First-principles data

## BaHgAsH (space group P4/nmm)
PET-MAD-S 1.6 (machine-learned potential) results
E_form: -0.6 eV/atom